Formula & Space group & Functional & Density of states at the Fermi level with spin-orbit coupling [per eV per atom] \\
\hline
NiPt$_5$Ag$_2$ & No. 139 & r2SCAN & 0.92 \\